Simulation summary

With HSE06, we obtain for Ca<sub>3</sub>NP [P6<sub>3</sub>/mmc] an ω<sub>max</sub>(Γ) of the simulation cell of 654.8 cm⁻¹.